Computed values

Nb2MoReSe8 in P3m1, trigonal (-3% (0001) biaxial strain, out-of-plane dimension fixed) was studied in rev-vdW-DF2, where its density of states within about 0.4 eV of the Fermi level equals 0.573 states/eV per atom.

Within LDA, Mn2Mo2Cr3Ru in Pmmm, orthorhombic (remark: doubtful: it includes the strain energy of another functional's geometry) is found to have an energy of formation of 0.16 eV/atom.